DFT results

- Ra2TeSe [R-3m]: r2SCAN+rVV10 formation energy -2.1 eV per atom
- CuAu-type NaBi: r2SCAN+rVV10 formation energy -0.4 eV per atom [experiment: formation enthalpy -15.6 kcal/mol, or -0.338 eV/atom (298 K)]
- Sc3MgNi [P2_1/m]: DFT-r2SCAN formation energy -0.1 eV per atom
- Li2InGaTe4 [I-4]: r2SCAN+rVV10 formation energy -0.7 eV per atom
- YPd2Ga [P63/mmc]: DFT-r2SCAN formation energy -0.9 eV per atom
- Ca2Ag3Sn5 [Cmc2_1]: DFT-r2SCAN formation energy -0.3 eV per atom
- La2MnNi3Ge4 [P-4m2]: DFT-r2SCAN formation energy -0.7 eV per atom
- Ca3Au3Ga8 [C2/m]: DFT-r2SCAN formation energy -0.5 eV per atom